First-principles data

Compound	Space group	Case	Functional	Remark	Result
CaCr2O7	P21	-	DD-r²SCANH	-	DD-r²SCANH Eg(min. direct) − Eg(fundamental) 0.01 eV
SbB₃O₆	C2, #5	gap: G0W0	G₀W₀@r²SCAN	-	calculated lowest direct QP bandgap (G0W0, before subtracting the exciton binding energy) 7.13 eV
half-Heusler yttrium platinum antimonide	-	temperature: 300, bands: hse06, carriers: holes, doping: 19	strained cells' stresses (r²SCAN)	-	longitudinal elastic modulus (AMSET input) 178 GPa
MgVO₃	Cmcm, #63	-	r²SCAN+U	without scattering by spins	κL along a at 600 K (BTE, r2SCAN+U) 5.90 W/m-K; r2SCAN+U phonon thermal conductivity in the b direction at 600 K from the Boltzmann transport equation 4.46 W/m-K; κph ∥ c (600 K, BTE, r2SCAN with Hubbard U) 6.54 W/m-K; phonon thermal conductivity κph in the direction where it is highest, from the Boltzmann equation with r2SCAN+U at 600 K 6.54 W/m-K; average lattice thermal conductivity of the isotopically pure crystal at 600 K (BTE, r2SCAN+U) 5.65 W/m-K
calcium metavanadate (CaV₂O₆)	C2/m, #12	-	r²SCAN+U	-	density 3.57 g/cm³; E_hull (compound itself excluded from the hull) 7 meV per atom
NaVWO6	F-43m	-	r²SCAN+U	-	ΔEf -2.18 eV per atom
KNaAuSb	Pmmn, #59	-	r²SCAN+rVV10	-	magnetization M 0.00 μB/atom
monoclinic zinc molybdate	-	-	r²SCAN with the gap of HSE06, with independent particles	-	largest principal refractive index at 450 nm 2.68
ZnZr₂WO₈	I4̄2m, #121	-	DFT-PBEsol	-	magnetization M 0.00 μB/atom
Sc3InTe6	R3	(0001) surface	DFT-r2SCAN	-	surface energy γ 0.09 J/m²
MgAs2O6	P-31m	-	a fit to the RPA's screening (on r²SCAN's bands)	-	inverse screening length μ 1.49 Å⁻¹
AlB₃N₄	P4̄3m, #215	-	DFT-HSE06	-	calculated Eg 4.95 eV